Simulation summary

Crystal; System; Functional; Remark; Result
hydroxylated α-cristobalite SiO₂(101) with 4.9 single silanols per nm²; reaction O-H* + WF6 → O-WF5* + HF (first ligand exchange), 1.63 nm² cell; HSE06-D3(BJ)//r²SCAN+rVV10; r2SCAN+rVV10 missed its lab check on barriers; "ΔE‡ (from the adsorbed state) 0.83 eV; TS energy vs. separated reactants 0.43 eV; reverse barrier from the adsorbed products 0.80 eV; overall kinetic barrier for reaction and desorption (largest cumulative climb between any state and a later one) 0.83 eV"
(2×1)-reconstructed Si(100) carrying one H on every dimer atom; etch step Cl2(g) → Cl (on its neighbour Si) + Cl (on the site's own Si), with the surface's Si-Si (the named bond) parted (the first reaction of Cl2 near the Si-Si dimer bond of (*Si)2(*SiH)SiH), 1.18 nm² cell; HSE06-D3(BJ)//r²SCAN+rVV10 with a ωB97M-V cluster correction; "r2SCAN+rVV10 missed its lab check on barriers; another bond may react more easily"; "barrier height measured from the adsorbed state 0.84 eV; ETS relative to the separated reactants 0.63 eV; activation barrier in the reverse direction 4.23 eV; effective activation energy Ea,eff (largest uphill climb from any state to a later one) 0.84 eV"
H-terminated Si(001)-(2×1); "reaction SnH4(g) + H* → SnH3* + H2(g) (exchange with a surface group; the two bonds swap partners) at a surface Ge atom next to Ge, 2.36 nm² cell"; ωB97M-V//r²SCAN+rVV10; not checked against measurements; "ΔE‡ (from the adsorbed state) 2.19 eV; TS energy vs. separated reactants 1.88 eV; reverse barrier from the adsorbed products 2.58 eV; overall kinetic barrier for reaction and desorption (largest cumulative climb between any state and a later one) 2.19 eV"
β-Si₃N₄(0001) surface with 6.0 NH₂/nm² and 6.0 NH/nm²; "reaction N-Si(SiCl3)Cl2* + H → N-Si(SiCl3)Cl* + HCl (ligand's removal by a hydrogen atom; following N-H* + Si2Cl6 → N-Si(SiCl3)Cl2* + HCl; the grafted Si is bonded to one NH of the surface; SiCl3 = trichlorosilyl), 1.50 nm² cell"; rev-vdW-DF2//r²SCAN+rVV10; not checked against measurements; "ΔE‡ (from the adsorbed state) 0.34 eV; TS energy vs. separated reactants 0.22 eV; reverse barrier from the adsorbed products 0.49 eV; overall kinetic barrier for reaction and desorption (largest cumulative climb between any state and a later one) 0.34 eV"